BEEF-vdW on rev-vdW-DF2 geometries run on bare Mo(110) substrate, ordered monolayer of the alkyne C6H10 (R-C≡CH → RCC* + ½ H2, R = butyl), grafting density 3.58 molecules/nm², 1 per simulation cell (remark: this kind of calculation missed its lab check; such changes were mostly too negative) finished: work function change upon coating = -0.73 eV
BEEF-vdW on rev-vdW-DF2 geometries run on bare Ru(0001), ordered monolayer of the carboxylic acid C3H6O2 (R-COOH → RCOO* + ½ H2, R = ethyl), 5.29 molecules per nm², 1 per cell (remark: this kind of calculation missed its lab check; such changes were mostly too negative) finished: work function change upon coating = -1.63 eV
BEEF-vdW on rev-vdW-DF2 geometries run on bare Cu(111) substrate, ordered monolayer of the carboxylic acid C3H6O2 (R-COOH → RCOO* + ½ H2, R = ethyl), grafting density 5.21 molecules/nm², 2 per simulation cell (remark: this kind of calculation missed its lab check; such changes were mostly too negative) finished: work function change upon coating = -0.85 eV
BEEF-vdW on rev-vdW-DF2 geometries run on clean alpha-Al₂O₃ (0001), ordered monolayer of the sulfonic acid C12H26O3S (R-SO3H → RSO3* + H*, R = dodecyl, H* on a surface anion), grafting density 3.41 molecules/nm², 2 per simulation cell (remark: this kind of calculation missed its lab check; such changes were mostly too negative) finished: work function change upon coating (vacuum level shift, no band bending) = -0.07 eV